First-principles data

Formula, Functional, Remark, Defect segregation energy with respect to bulk TiN (negative = bound) [eV]
diffusion of the pair of substitutional O and a vacancy on N sites along the Σ11 (113)[1-10] symmetric tilt grain boundary in rock-salt TiN, RPBE, not checked against measurements, -0.65